[RPBE on r2SCAN geometries] tantalum metal (Ta) [Im3̄m], migration of the beryllium interstitial (remark: the same calculation in r2SCAN missed its lab check): energy of the highest saddle above the substitutional guest = 1.71 eV
[r2SCAN on HSE06 geometries] sinoite (disilicon dinitride oxide), (N_O–F_O) defect complex, +1 charge state, S = 1/2, symmetry close to Cs: net spin on all the F atoms = 0.00 electrons, net spin on all the N atoms = 0.98 electrons, net spin on all the O atoms = 0.01 electrons, net spin on all the Si atoms = 0.00 electrons
[ωB97X-D3(BJ)] the gas-phase reaction MoH2Cp2 + cyclo[NHSiH2NHSiH2] → MoH(cyclo[NSiH2NHSiH2])Cp2 + H2, second reactant: a molecular model of a silazane ring of two Si; surface modeled: silicon nitride: Mo-H distance (reacting bond in the first reactant) = 1.67 Å, Mo-H Mayer bond order (reacting bond in the first reactant) = 0.84, Hirshfeld charge on the Mo in the first reactant = 0.35 e
[r2SCAN with a full core hole] amorphous indium-zinc oxide (1:5 In:Zn), O atom (neighbours Zn at 1.96 Å (which has 4 O), Zn at 1.97 Å (4 O), Zn at 2.09 Å (5 O), In at 2.10 Å (5 O)), undefected host, quenched structure no. 4, broadening width 1 eV, energies corrected to reproduce the experimental peak in ZnO (remark: not checked against measurements; a learned potential made the glass): peak cross-section of the O K-edge absorption (1st of 4 peaks) = 1.04 Mb, peak cross-section of the O K-edge absorption (2nd of 4 peaks) = 0.64 Mb, peak cross-section of the O K-edge absorption (3rd of 4 peaks) = 0.76 Mb, peak cross-section of the O K-edge absorption (4th of 4 peaks) = 0.42 Mb
[r2SCAN+rVV10] Ge(001)-(2×1), bare except at the reaction site, reaction In(CH3)2* → InCH3* + CH3* (decomposition of an adsorbed fragment; the group's CH3 moves to a surface Ge atom that is three or more bonds from its site, and its In atom bonds to a surface Ge atom that is two bonds from its site) at the two atoms of one dimer (Ge-In(CH3)2 and Ge-CH3), periodic surface cell, 2.56 nm² (remark: the reference surface relaxed to a lower form): zero-point correction to the activation barrier = -0.02 eV, zero-point correction to the reaction energy = 0.04 eV
[HSE06 on r2SCAN geometries] amorphous 2:3:1 indium-gallium-zinc oxide, In atom (neighbours O at 2.11, 2.12, 2.14, 2.17 and 2.28 Å; nearest metal Ga at 3.11 Å; 4.2 Å from the defect) at an O vacancy with one H 2.3 Å away (charge 0; as H on metal; the missing O was bonded to 2 In and 1 Ga; the metals nearest to the vacant site are Ga at 1.7 Å, In at 1.8 Å, In at 2.5 Å, Ga at 2.9 Å and Zn at 3.1 Å) (remark: a learned potential made the glass; this form is never the stable one in HSE06): net s spin on the atom (in its PAW sphere) = 0.002 electrons, net p spin on the atom (in its PAW sphere) = 0.001 electrons, net d spin on the atom (in its PAW sphere) = 0.000 electrons
[r²SCAN] an As dangling bond (backed by two Ga) near the interface of Al2O3 on As-terminated GaAs(001), 0.7 Å into the GaAs from interface 1, the upper As-terminated (001) face of GaAs against Al2O3, total charge 0, reaction: As• + H2 → As-H + H (remark: one path at one site in one model; not checked against measurements): reaction energy from separated reactants to separated products = 1.79 eV
[HISS] aluminum nitride (AlN), Cl_N, spin state with total moment 0 μB for defect charge +2 and 1 μB for defect charge +1 (remark: this method missed its lab check): transition level above valence band (+2/+1) = 5.26 eV, transition level below conduction band (+2/+1) = 1.36 eV
[rev-vdW-DF2] solid Lu(C9H15O2)3(phen) (C9H15O2 has SMILES CC(C)C(=O)C=C([O-])C(C)C), molecular crystal, SG P21/c, 4 f.u./primitive cell, hypothetical packing modeled on the Dy analog: density = 1.453 g/cm³, lattice constant along the unique axis = 23.758 Å
[r2SCAN+rVV10] a-InGaZnO₄ surface at a coverage of 6.9 OH/nm², band of the rock of CH3 bonded to N (the 2nd highest in wavenumber of 4 such; one mode per cell) at the reacting site before the step O-H* + O-SiMe2(NMe2)* → (O)2SiMe2* + HNMe2 (earlier: SiMe2(NMe2)2 binds at O-H and loses NMe2 as HNMe2), supercell cross-section 1.2 nm² (remark: such values missed their lab check in r2SCAN+rVV10; one small patch, and a learned potential made the glass): harmonic wavenumber = 1178 cm-1, harmonic wavenumber with D in place of H = 951 cm-1
[HSE] c-boron phosphide, F_P (remark: a charge may not be stable): transition level above valence band (+2/+1) = 0.11 eV, transition level below conduction band (+2/+1) = 1.86 eV
[r2SCAN+rVV10] GeSe₂ glass, reaction Se-Se + HBr → Se-Br + H-Se of one molecule with one Se-Se bond, at one 2.34 Å bond picked for a low transition state and for a low product, with the attacked Se bonded to 1 Se and 1 Ge, and the leaving Se to 1 Se and 1 Ge at an angle of 101° to the bond (remark: a learned potential made the glass; counted from a lower form of the glass): zero-point correction to the energy of the molecule beside the bond before it reacts (relative to the free gas and the empty glass) = 0.03 eV, zero-point correction to the reaction energy (from the free gas and the empty glass) = 0.05 eV
[r2SCAN+rVV10] single Cd atom on freestanding GaSe monolayer with one Se vacancy in the top Se layer, as adsorbed, incident from above, supercell with 63 atoms in the sheet: highest filled level relative to the vacuum (on the atom's side) = -5.52 eV, lowest empty level relative to the vacuum (on the atom's side) = -4.01 eV
[GGA-PBEsol] θ-CuAl₂ with Mo substituted on Al sites at the (112)[11̄0] symmetric tilt grain boundary, solute coverage of one atom per 0.83 nm² (remark: not checked against measurements): segregation energy from a substitutional site in bulk CuAl2 (negative if bound) (most stable site) = -0.76 eV
[DD-PBE0 on HSE06 geometries] baddeleyite (zirconium oxide), (Ti_Zr–Ga_Zr) defect complex, charge 0, spin 1/2, about C1 symmetry, nucleus: Ti with 7 O at 1.85 to 2.48 Å, part of the defect, 1.96 Å from the atom with the most spin (remark: transition-metal guests' couplings missed their lab check; a lower, rearranged state exists; much of the isotropic part may be the PAW potential's error; the orbital term is left out, and may be large): isotropic ⁴⁷Ti hyperfine coupling a = 4.44 MHz
[B3LYP-D4/C-PCM] first transition state in the aqueous cleavage of the Hf-O bond of Hf(OH)3-OTi(OH)3 (a cluster model of doped or mixed HfO2) by HCl, 3 further explicit waters, etchant at 1 mol/L, its parts already together, a path on which the metal first binds the new group; at this point: Hf-Cl forms: magnitude of the imaginary frequency = 63 cm-1, angle between the forming bond and the bond to the leaving group = 65 degrees
[LDA] holmium-doped HfO₂, monoclinic P21/c polymorph, 6.25% cation-site substitution, 1.56% of O sites vacant as compensation, no applied stress, one SQS realization with cell contents Hf₃₀Ho₂O₆₃ (remark: not checked against measurements): mean optical permittivity = 4.90
[RPBE on r2SCAN geometries] hafnium diboride (HfB₂) [P6/mmm], migration of the tungsten interstitial (remark: not checked against measurements; may not be converged with the cell's size; a lower path may be missing): solution energy at the highest saddle (against bulk W) = 15.39 eV
[r²SCAN] amorphous indium-gallium oxide (1:2 In:Ga), O atom (neighbours Ga at 1.88 Å (which has 3 O), Ga at 1.88 Å (4 O), Ga at 1.92 Å (4 O); 2.52 Å from the defect) at an O vacancy holding one H (charge -1; as H on metal; the missing O was bonded to 3 Ga; nearest metals Ga at 1.6 Å, Ga at 2.1 Å, Ga at 2.9 Å, In at 3.1 Å and In at 3.4 Å) (remark: such values missed their lab check; a learned potential made the glass; metals trap two of the electrons, and in HSE06 such forms are almost never as stable as charge +1; includes a lasting rearrangement of the glass): quadrupole coupling C_Q of ¹⁷O = 5.86 MHz, field-gradient asymmetry η = 0.10
[r2SCAN+rVV10] adsorbate-free Re(0001), reaction H2 → H* + H* (dissociative adsorption), periodic surface cell, 1.05 nm² (remark: not checked against measurements): adsorption energy before reaction (negative if bound) = -0.59 eV, reaction energy (from the separated reactants to the product) = -1.71 eV
[HSE] monoclinic hafnium dioxide [P2₁/c], (Ta_Hf–Mg_Hf) defect complex, charge -2, spin 1/2, about C1 symmetry, nucleus: Ta with 7 O at 1.98 to 2.25 Å, part of the defect and with the most spin (remark: transition-metal guests' couplings missed their lab check; the orbital term is left out, and may be large; the isotropic part lacks core polarization; in a test radical the isotropic part was over 25% off the all-electron value): axial ¹⁸¹Ta hyperfine coupling b (A∥ = a + 2b) = -69.6 MHz
[HISS] gallium(III) arsenide (GaAs), (V_As–Si_As) defect complex, spin-polarized, total moment 1 μB at charge state -1 and 0 μB at charge state -2, not the lowest-energy structure but a metastable one at charge state -1 (remark: one charge is never the lowest (negative U); the pair isn't bound at some charges; one vibration describes it poorly; such values missed their lab check): Huang Rhys factor (charge -1, from the geometry of charge -2) = 69, effective phonon energy (charge -1, along the -1/-2 configuration coordinate) = 11 meV, Huang Rhys factor (charge -2, from the geometry of charge -1) = 42, effective phonon energy (charge -2, along the -1/-2 configuration coordinate) = 13 meV, emission width at 0 K (hole capture at charge -2) = 0.11 eV
[HISS] La on Si's site with added H near the interface of nitrided SiO2 on the polar faces of 4H-SiC, 2.9 Å deep on the 4H-SiC side of interface 1, nitrided SiO₂/Si-face 4H-SiC(0001) (remark: one site in one model; not checked against measurements): passivation reaction energy (negative if exothermic) exchanging atoms with H2 molecules (Fermi level at mid-gap of 4H-SiC) = 0.64 eV
[rev-vdW-DF2] Si₂Cl₆ adsorbed on (112)-oriented, Si-terminated tetragonal MoSi₂ after prior adsorption of 12.1 F atoms/nm², cell cross-section 1.24 nm^2 (remark: the surface itself rearranges; may include a further rebuilding of the surface): net Bader charge on the adsorbate = 0.06 e, work function change on adsorption = -0.33 eV, highest harmonic wavenumber of the adsorbate = 587 cm-1